DFT results

Crystal  Space group  Theory  Remark  Result
Rh2Al2Sn  P-3m1, trigonal  HSE  without LO-TO splitting  highest Γ-point phonon frequency 334 cm⁻¹
Ta6V2CrCo3  Immm, orthorhombic  r²SCAN  doubtful  average volume per atom 14.8 Å3/atom
Ca2MnAg3Ge4  C222, orthorhombic  r²SCAN  -  E_form -0.37 eV/atom
CdSn  Pm-3m, cubic  GGA-PBEsol  -  density of states N(E) averaged over approximately EF ± 0.2 eV 0.466 states/eV per atom; Fermi velocity averaged over the Fermi surface 12.54 10⁵ m/s; C11 47.03 GPa; C12 59.15 GPa; C44 7.23 GPa